First-principles data

Within HSE06, Al₃CuP₂Se₂ in P4̄m2 is found to have a computed least direct gap of 1.90 eV and a computed band gap with spin-orbit coupling of 1.86 eV.
The (0001) surface of TbBr (terbium monobromide) in R3̄m was studied in RPBE, where its adsorption energy of OH by RPBE equals -1.22 eV, its adsorption energy of OOH by RPBE equals 4.29 eV and its adsorption energy of OH less that of OOH by RPBE equals -5.508 eV.
CeSi₂ (cerium disilicide) in I4₁/amd was studied in r2SCAN (remark: the magnetic order is undecided), where its net moment equals 0.30 μB per atom.
RbClF in P4/mmm was studied in DD-RSH-CAM, where its computed band gap by DD-RSH-CAM equals 6.46 eV.
An Al interstitial (Alᵢ) in rhodarsenide (Rh₂As) was studied in r2SCAN (remark: with the framework broken), where its binding energy of one added Al atom equals -0.89 eV.
CoAsP in P21/c was studied in r2SCAN, where its volume equals 14.1 Å³ per atom.
Hf₄GeSb₇ in Pm was studied in r2SCAN, where its density equals 9.82 g/cm³, its energy above competing phases equals 6 meV/atom, its cohesive energy equals 4.40 eV/atom and its states at Fermi level equals 0.29 per eV per atom.
Within r2SCAN, Cu at infinite dilution in Nb₂N₃ in Pnma is found to have a heat of solution of Cu of 2.68 eV, a heat of solution of Cu at saturation of 2.68 eV, a change of volume by one atom of Cu of 8.0 Å³ and an excess of the heat at saturation over that from the element of 0.00 eV.
CsN3O4 in Pca21 was studied in r2SCAN, where its bulk modulus equals 14 GPa.
Within r2SCAN, Sn₄Ta₅ in I4/m is found to have a density of 12.30 g/cm³, a cohesive energy of 5.75 eV/atom and a states at Fermi level of 0.585 per eV per atom.
Within r2SCAN, AlCo₂Fe₂ in R3̄m is found to have a largest atomic moment of 2.93 μB, a magnetisation of 1.61 T, a size of the spin polarisation at Fermi level of 0.00 % and a lead of parallel spins over the best other order of 119 meV per magnetic atom.
The (100) surface of Ru₁₅Sr₁₆O₄₈ in P1̄ was studied in r2SCAN, where its surface energy equals 1.17 J/m².